Calculated properties

monoclinic hafnium(IV) oxide [P21/c], Lu_Hf–N_O by r2SCAN meta-GGA (remark: the host may rearrange around Lu_Hf–N_O(+4); N_O(+5) may not be converged) => binding energy (positive if they attract) (Lu_Hf(-1) + N_O(+5) → Lu_Hf–N_O(+4)) 1.32 eV